Calculated properties

## Co7Al [Fm-3m]
SevenNet-0 (machine-learned potential) results
remark: without LO-TO splitting
highest-frequency Γ mode without LO–TO splitting: 353 1/cm